H-saturated Si(100)-2×1 (two H per dimer, one on each Si), band of the twist of CH2 bonded to two C (mixed with the twist of CH2 bonded to C and Si; one mode per cell) at the reacting site after the step Si-H* + Si(nPr)Cl3 → Si-Si(nPr)Cl2* + HCl, supercell cross-section 1.2 nm² / rev-vdW-DF2 (remark: the product may have lower forms) / harmonic frequency: 1278 1/cm
SiO$_2$(101) (α-cristobalite, 4.9 single silanols/nm²), band of the bend of OH bonded to Si (mixed with the Si-O stretch of OH bonded to Si; motion of the slab's own bonds; the highest in wavenumber of 3 such; one mode per cell) at the reacting site after the step Hf-O-H* + ZrCl4 → Hf-O-ZrCl3* + HCl (earlier: HfCl4 binds at O-H and loses Cl as HCl, then H2O replaces the grafted group's Cl with OH, releasing HCl (three times)), supercell cross-section 1.6 nm² / r²SCAN+rVV10 (remark: such values missed their lab check in r2SCAN+rVV10; the product may have lower forms) / harmonic frequency: 1002 1/cm